Crystal, Case, Theory, Remark, Isotropic hyperfine coupling constant of ¹⁷⁷Hf [MHz], ¹⁷⁷Hf anisotropic hyperfine parameter b (A∥ = a + 2b) [MHz]
monoclinic hafnia, "Rh substitutional on Hf (RhHf), charge +2, spin 3/2, about C1 symmetry, nucleus: Hf with 7 O at 2.02 to 2.27 Å, 3.88 Å from the atom with the most spin", HSE06 hybrid DFT, "hardly checked against measurements for such a metal; a lower, rearranged state exists; the isotropic part lacks core polarization", -5.73, -0.19